Simulation summary

We ran r2SCAN+rVV10 with HSE06 band edges on a Re(0001)/Ga2O3(100) (β-gallia type) stack and found that its electron injection barrier is 0.473 eV.
When a hexagonal Ho(10-10)/cubic LiCl(100) Schottky contact is calculated with r2SCAN+rVV10 with HSE06 band edges (remark: this method failed a lab check: a barrier's change between two metals on one substrate; 4f levels left out), the electron injection barrier is 2.46 eV and the hole injection barrier is 5.43 eV.